First-principles data

Q: What does PBEsol ΔSCF on r2SCAN+rVV10 geometries give for an N atom (bonded to 2 C, and to Hf of the surface) of intact adsorbed imidazole on a-HfO2 functionalized with OH at 6.7 groups/nm² (coverage 0.84 per nm²) (remark: not checked against measurements; one small patch, and a learned potential made the glass)?
A: The core-level N 1s binding-energy shift (relative to N bonded to 2 C in gaseous imidazole) is -0.40 eV.

Task: estimate the r2SCAN ΔSCF on r2SCAN+rVV10 geometries result for an N atom (in Cl2H3HfN2; bonded to 2 H, N and Hf) of the adsorbed product of the step N-HfCl3* + N2H4 → N-HfCl2(NHNH2)* + HCl (earlier: HfCl4 binds at N-H and loses Cl as HCl) on β-Si3N4(0001) with 6.0 NH2 and 6.0 NH per nm² (coverage 0.67 per nm²) (remark: not checked against measurements; the product may have lower forms).
Answer: N 1s core-level shift with respect to N bound to 2 H and another N in gaseous N2H4 -1.77 eV, initial-state contribution to the N 1s core-level shift relative to N bonded to 2 H and N in gas-phase N2H4 0.25 eV and N 1s final-state shift vs. N with 2 H and one N as nearest neighbors in N2H4 vapor -2.02 eV

Q: What does PBEsol ΔSCF on r2SCAN+rVV10 geometries give for an N atom (bonded to 3 F, and to Ru of the surface) of intact adsorbed NF3 on bare Ru(0001) (coverage 0.99 per nm²) (remark: not checked against measurements; at best metastable, as a reacted form is lower)?
A: The ΔE_B(N 1s) relative to N bound to 3 F in NF3(g), with the adsorbate-free work function φ added to the Fermi-referenced E_B is -4.57 eV.

Task: estimate the HSE06 ΔSCF on r2SCAN+rVV10 geometries result for an N atom (in C6H19HfN4; bonded to 2 C and Hf; one of 2 alike) of the adsorbed product of the step O-Hf(NEtMe)3* + N2H4 → O-Hf(NEtMe)2(NHNH2)* + HNEtMe (earlier: Hf(NEtMe)4 binds at O-H and loses NEtMe as HNEtMe) on hydroxylated α-cristobalite SiO2(101) (single silanols, 4.9 OH/nm²) (coverage 0.61 per nm²) (remark: not checked against measurements; the product may have lower forms).
Answer: N 1s core-electron binding energy (CEBE) relative to that of N with 2 C and one Hf as bonded neighbors in the free TEMAH molecule 0.23 eV

Task: estimate the PBEsol ΔSCF on r2SCAN geometries result for interstitial Ru (Ru_i) in wurtzite gallium nitride in P6_3mc (charge +2, atom: N with 4 Ga at 1.98 to 2.06 Å and 1 Ru at 2.25 Å, 2.2 Å from the defect) (remark: such values missed their lab check).
Answer: ΔE_B(N 1s) relative to the perfect crystal 1.13 eV

Q: What does PBEsol ΔSCF on r2SCAN+rVV10 geometries give for an N atom (in C4H13N2Si; bonded to 2 C and Si) of reacted SiH(NMe2)3 (split into C4H13N2Si (on Si) and C2H6N (on Si)) on clean (100) surface of silicon with p(2×2) ordering of buckled dimers (coverage 0.85 per nm²) (remark: not checked against measurements; other products may be lower)?
A: The ΔBE(N 1s) vs. N bonded to 2 C and Si in SiH(NMe2)3(g) is 0.38 eV.

Q: What does r2SCAN ΔSCF give for B replacing Al (B_Al) in 2H-aluminum nitride (charge 0, atom: N with 1 B at 1.68 Å and 3 Al at 1.93 to 1.94 Å, 1.7 Å from the defect) (remark: such values missed their lab check)?
A: The ΔE_B(N 1s) relative to the perfect crystal is 0.23 eV, the initial-state term of ΔE_B(N 1s) (defective minus perfect crystal) is 0.37 eV and the screening contribution to the N 1s binding-energy shift with respect to the pristine crystal is -0.14 eV.

Q: What does HSE06 ΔSCF on r2SCAN+rVV10 geometries give for an N atom (bonded to 2 H and N, and to Al of the surface) of intact adsorbed N2H4 on clean α-Al2O3(0001) (coverage 0.73 per nm²) (remark: not checked against measurements)?
A: The N 1s core-level shift with respect to N bound to 2 H and another N in gaseous N2H4 is 1.23 eV.

Task: estimate the RPBE ΔSCF on r2SCAN+rVV10 geometries result for an N atom (in C5H15N2Si; bonded to 2 C and Si, and to Mo of the surface) of reacted SiMe2(NMe2)2 (split into C5H15N2Si (on Mo) and CH3 (on Mo)) on bare (110)-oriented molybdenum surface (coverage 0.89 per nm²) (remark: not checked against measurements; other products may be lower).
Answer: binding-energy shift ΔE_B of the N 1s level from that of N bound to 2 C and Si in gaseous (CH3)2Si[N(CH3)2]2 after addition of the adsorbate-free surface's work function φ -0.05 eV